G0W0@ωB97X-D3(BJ)//ωB97X-D3(BJ) gives gaseous Co(MeCp)(CO) (name: carbonyl(methylcyclopentadienyl)cobalt) (remark: not checked against measurements) a binding energy of occupied level 25 counted down from the HOMO, degenerate levels counted once of 18.9 eV, a binding energy of occupied level 26 counted down from the HOMO, degenerate levels counted once of 21.3 eV, a binding energy of occupied level 27 counted down from the HOMO, degenerate levels counted once of 22.3 eV, a binding energy of occupied level 28 counted down from the HOMO, degenerate levels counted once of 23.8 eV, a binding energy of occupied level 29 counted down from the HOMO, degenerate levels counted once of 26.8 eV and a binding energy of occupied level 30 counted down from the HOMO, degenerate levels counted once of 34.6 eV. G0W0@ωB97X-D3(BJ)//ωB97X-D3(BJ) predicts that gaseous IrFCl3 (name: trichlorofluoroiridium) (remark: not checked against measurements) has a binding energy of occupied level 25 counted down from the HOMO, degenerate levels counted once of 17.0 eV, a binding energy of occupied level 26 counted down from the HOMO, degenerate levels counted once of 17.5 eV, a binding energy of occupied level 27 counted down from the HOMO, degenerate levels counted once of 25.4 eV, a binding energy of occupied level 28 counted down from the HOMO, degenerate levels counted once of 26.1 eV and a binding energy of occupied level 29 counted down from the HOMO, degenerate levels counted once of 35.9 eV. G0W0@ωB97X-D3(BJ)//ωB97X-D3(BJ) predicts that gaseous Ni(allyl)(hfac) (name: (allyl)(hexafluoroacetylacetonato)nickel) (remark: not checked against measurements) has a binding energy of occupied level 25 counted down from the HOMO, degenerate levels counted once of 18.2 eV, a binding energy of occupied level 26 counted down from the HOMO, degenerate levels counted once of 18.4 eV, a binding energy of occupied level 27 counted down from the HOMO, degenerate levels counted once of 19.4 eV, a binding energy of occupied level 28 counted down from the HOMO, degenerate levels counted once of 20.4 eV, a binding energy of occupied level 29 counted down from the HOMO, degenerate levels counted once of 20.9 eV and a binding energy of occupied level 30 counted down from the HOMO, degenerate levels counted once of 22.0 eV. G0W0@ωB97X-D3(BJ)//ωB97X-D3(BJ) predicts that gaseous V(iPr)Cl3 (name: trichloro(isopropyl)vanadium) (remark: not checked against measurements) has a binding energy of occupied level 25 counted down from the HOMO, degenerate levels counted once of 25.3 eV. G0W0@ωB97X-D3(BJ)//ωB97X-D3(BJ) gives gaseous CoCp(SMe2) (name: (cyclopentadienyl)(dimethyl sulfide)cobalt) (remark: not checked against measurements) a binding energy of occupied level 25 counted down from the HOMO, degenerate levels counted once of 21.6 eV, a binding energy of occupied level 26 counted down from the HOMO, degenerate levels counted once of 23.3 eV, a binding energy of occupied level 27 counted down from the HOMO, degenerate levels counted once of 25.7 eV and a binding energy of occupied level 28 counted down from the HOMO, degenerate levels counted once of 26.1 eV.